First-principles data

Crystal; Symmetry; System; Theory; Remark; Result
KTcO(AsO4); Pna21; (011) surface; r²SCAN; may be polar; γ_surf 0.8 J/m2
InHfSbS5; Pnma; -; r2SCAN+rVV10; -; V/N 24 Å3/atom